Simulation summary

Task: estimate the r2SCAN meta-GGA result for a substitutional Co impurity at the Pt site in C2K2Pt (space group P-3m1) (1 out of 6).
Answer: net spin moment of the cell 1.027 μB and largest spin moment on one atom 1.524 μB